DFT results

1. copper [Fm-3m], substitutional-interstitial Si-B pair (Si on the Cu site), periodic simulation cell of 108 sites: RPBE on rescaled r2SCAN geometries (remark: not checked against measurements; the lone B has another site of nearly the same energy; may not be converged with the k-mesh) binding energy (of the most stable configuration found, positive if they attract) 0.035 eV